hydrolysis of the Si–Ge bond in the SiGe cluster model SiF3-Ge(GeH3)3 by H2O in aqueous solution, 3 further explicit waters, in pure water, associative path by ωB97M-V/SMD//B3LYP-D4 (remark: this method missed its lab check; ωB97M-V's barriers for Ge and SiGe are far above those from measured etch rates) => Gibbs free energy of activation ΔG‡ at 25 °C for the greatest climb from the reactants or any previously reached minimum 75.2 kJ mol⁻¹, log₁₀(k_TST/s⁻¹) per bond (pure H₂O, 25 °C) -0.4
aqueous cleavage of the Ge-Ge bond of GeH3-GeH3 (a cluster model of germanium) by water (helped by H3PO4), 3 further explicit waters, etchant at 1 mol/L, an alternative to the lowest path found, direct path with no adduct by LC-ωPBE-D3(BJ)/SMD//B3LYP-D4 (remark: this method missed its lab check; ωB97M-V's barriers for Ge and SiGe are far above those from measured etch rates) => Gibbs free energy of activation ΔG‡ at 25 °C for the greatest climb from the reactants or any previously reached minimum 189.8 kJ mol⁻¹
the aqueous cleavage of the Sb-O bond of Sb(OH)2-OSb(OH)2 (a cluster model of the native oxide of a III-V compound of Sb) by H3PO4, 3 further explicit waters, etchant at 1 mol/L, an alternative to the lowest path found, associative path by LC-ωPBE-D3(BJ)/SMD//B3LYP-D4 (remark: this method missed its lab check; rough, as a constrained structure stands in for a saddle) => Gibbs free energy of activation ΔG‡ at 25 °C for the greatest climb from the reactants or any previously reached minimum 29.0 kJ mol⁻¹
hydrolysis of the Ge–Si bond in the SiGe cluster model Ge(OH)F2-SiH3 by H2O in aqueous solution, 3 further explicit waters, in pure water, an alternative to the lowest path found, associative path by ωB97M-V/SMD//B3LYP-D4 (remark: this method missed its lab check; rough, as a constrained structure stands in for a saddle; ωB97M-V's barriers for Ge and SiGe are far above those from measured etch rates) => Gibbs free energy of activation ΔG‡ at 25 °C for the greatest climb from the reactants or any previously reached minimum 197.1 kJ mol⁻¹
silicon nitride wet-etch step in which aqueous HF with H3PO4 breaks the Si-N bond of the model cluster Si(NH2)3-NH2, 3 further explicit waters, etchant at 1 mol/L, its parts already together, associative path by LC-ωPBE-D3(BJ)/SMD//B3LYP-D4 (remark: this method missed its lab check; another of the molecules may react from a side branch more easily; ωB97M-V's Si-N barriers are far below those from measured etch rates) => largest free energy barrier at 25 °C measured from the reactants or any preceding on- or off-pathway minimum 41.5 kJ mol⁻¹, log10 of the reaction rate per bond in 1/s from the Eyring equation at 25 °C with the preassociated etchant complex at 1 M 5.5
Si-Si bond of SiHF-Si on an edge of an H-terminated ten-atom silicon cluster (a (100) surface model), oxidized by H2O2 in the presence of NH3 in water, 3 further explicit waters, etchant at 1 mol/L, its parts already together, multistep oxidation by r²SCAN-D4/SMD//B3LYP-D4 (remark: this method missed its lab check) => Gibbs free energy of activation ΔG‡ at 25 °C for the greatest climb from the reactants or any previously reached minimum 25.6 kJ mol⁻¹, log10 of the reaction rate per bond in 1/s from the Eyring equation at 25 °C with the preassociated etchant complex at 1 M 8.3
aqueous cleavage of the Ti-N bond of Ti(OH)3-NHTi(OH)3 (a cluster model of the oxidised surface of a nitride of Ti) by HF2⁻ with NH4⁺, 3 further explicit waters, etchant at 1 mol/L, its parts already together, a path on which the metal first binds the new group by PBE0-D3(BJ)/SMD//B3LYP-D4 (remark: this method missed its lab check; rough, as its top isn't a saddle; the metal has fewer neighbors than in many solids, so may react far more easily than its film; the metal may hold too few waters; ωB97M-V's barriers on metals are below measured ones; forms with a further bridge, which can be much lower, were left out) => Gibbs free energy of activation ΔG‡ at 25 °C for the greatest climb from the reactants or any previously reached minimum 25.2 kJ mol⁻¹, log10 of the reaction rate per bond in 1/s from the Eyring equation at 25 °C with the preassociated etchant complex at 1 M 8.4
SiH3-SiH3 as a silicon cluster model, Si-Si bond oxidized by H2O2(aq), 4 further explicit waters, etchant at 1 mol/L, an alternative to the lowest path found, multistep oxidation by PBE0-D3(BJ)/SMD//B3LYP-D4 (remark: this method missed its lab check) => Gibbs free energy of activation ΔG‡ at 25 °C for the greatest climb from the reactants or any previously reached minimum 112.1 kJ mol⁻¹
aqueous cleavage of the Si-O bond of Si(CH2OH)(OH)2-OSiH3 (a cluster model of a low-k film or a silane's monolayer) by OH⁻, 3 further explicit waters, etchant at 1 mol/L, associative path by ωB97M-V/SMD//B3LYP-D4 (remark: this method missed its lab check) => Gibbs free energy of activation ΔG‡ at 25 °C for the greatest climb from the reactants or any previously reached minimum 47.6 kJ mol⁻¹, log10 of the per-bond transition state theory rate in s⁻¹ at 25 °C in 1 M etchant 4.4, log_10 of the per-bond second-order Eyring rate constant (M⁻¹ s⁻¹) at 25 °C in the dilute limit 7.6
Ge–Ge bond oxidation in Ge(GeH3)3-GeH3 (a germanium cluster model) by H2SO5 in aqueous solution, 3 further explicit waters, etchant at 1 mol/L, its parts already together, one-step oxidation by ωB97M-V/C-PCM//B3LYP-D4 (remark: this method missed its lab check; probably too high, as this functional overestimates saddles with a long O-O bond; ωB97M-V's barriers for Ge and SiGe are far above those from measured etch rates) => Gibbs free energy of activation ΔG‡ at 25 °C for the greatest climb from the reactants or any previously reached minimum 157.8 kJ mol⁻¹, log10 of the reaction rate per bond in 1/s from the Eyring equation at 25 °C with the preassociated etchant complex at 1 M -14.9
acid hydrolysis of the In–N bond in the InN cluster model In(OH)2(H2O)-NHIn(OH)2(H2O) by aqueous H3O⁺, 3 further explicit waters, etchant at 1 mol/L, hydrolysis by ωB97M-V/SMD//B3LYP-D4 (remark: this method missed its lab check; the metal has fewer neighbors than in many solids, so may react far more easily than its film; the metal may hold too few waters; ωB97M-V's barriers on metals are below measured ones; forms with a further bridge, which can be much lower, were left out) => Gibbs free energy of activation ΔG‡ at 25 °C for the greatest climb from the reactants or any previously reached minimum 78.3 kJ mol⁻¹, log10 of the per-bond transition state theory rate in s⁻¹ at 25 °C in 1 M etchant -0.9
reaction of NbO(OH)2-NHNbO(OH)2 (a model cluster for the oxidized niobium nitride surface) with H2O2 in water that breaks the Nb–N bond without O–O cleavage, 3 further explicit waters, etchant at 1 mol/L, an alternative to the lowest path found, a path on which the metal first binds the new group by r²SCAN-D4/SMD//B3LYP-D4 (remark: this method missed its lab check; the metal has fewer neighbors than in many solids, so may react far more easily than its film; the metal may hold too few waters; ωB97M-V's barriers on metals are below measured ones; forms with a further bridge, which can be much lower, were left out) => Gibbs free energy of activation ΔG‡ at 25 °C for the greatest climb from the reactants or any previously reached minimum 37.8 kJ mol⁻¹
H3PO4-induced splitting of the Si–N bond in a water-solvated silicon nitride cluster (SiF3-NHSiH3), 4 further explicit waters, etchant at 1 mol/L, an alternative to the lowest path found, associative path by ωB97M-V/SMD//B3LYP-D4 (remark: this method missed its lab check; rough, as a constrained structure stands in for a saddle; ωB97M-V's Si-N barriers are far below those from measured etch rates) => Gibbs free energy of activation ΔG‡ at 25 °C for the greatest climb from the reactants or any previously reached minimum 57.9 kJ mol⁻¹
the aqueous cleavage of the Si-N bond of SiF3-N(SiH3)2 (a cluster model of silicon nitride) by F⁻, no further explicit waters, etchant at 1 mol/L, associative path by ωB97M-V/C-PCM//B3LYP-D4 (remark: this method missed its lab check; rough, as its top isn't a saddle; with so few waters the barrier may be far off; ωB97M-V's Si-N barriers are far below those from measured etch rates) => Gibbs free energy of activation ΔG‡ at 25 °C for the greatest climb from the reactants or any previously reached minimum 164.8 kJ mol⁻¹, log10 of the per-bond transition state theory rate in s⁻¹ at 25 °C in 1 M etchant -16.1
wet-etch step in which aqueous OH⁻ breaks the Si-N bond of the SiCN cluster model SiF3-NHCH3, 3 further explicit waters, etchant at 1 mol/L, associative path by LC-ωPBE-D3(BJ)/SMD//B3LYP-D4 (remark: this method missed its lab check; ωB97M-V's Si-N barriers are far below those from measured etch rates) => Gibbs free energy of activation ΔG‡ at 25 °C for the greatest climb from the reactants or any previously reached minimum 45.7 kJ mol⁻¹, log10 of the per-bond transition state theory rate in s⁻¹ at 25 °C in 1 M etchant 4.8
Ge–N bond breaking by HF2⁻(aq) in the GeF3-NH2 cluster model of an oxidized Ge nitride surface, 3 further explicit waters, etchant at 1 mol/L, associative path by PBE0-D3(BJ)/SMD//B3LYP-D4 (remark: this method missed its lab check; another path, with a much lower barrier, may be taken instead) => Gibbs free energy of activation ΔG‡ at 25 °C for the greatest climb from the reactants or any previously reached minimum 68.5 kJ mol⁻¹, log10 of the per-bond transition state theory rate in s⁻¹ at 25 °C in 1 M etchant 0.8